First-principles data

- YSc2Al2N5 (yttrium scandium aluminum nitride) [R-3m, rhombohedral]: DFT (PBEsol) lowest optical phonon at the zone centre (negative if imaginary) 96.45 cm⁻¹
- In3GaSe4 (indium gallium selenide) [P3m1, trigonal], -3% biaxial strain parallel to (0001): DFT (PBEsol) calculated smallest direct gap 0.803 eV
- WSe2, sheet, on the lattice of TiSe2: revPBE density of states within about 0.2 eV of the Fermi level 0.457 states/eV per atom
- Sn3SiO8 [P2/m, monoclinic]: rigid-ion Morse (force field) volume 11.0 Å³ per atom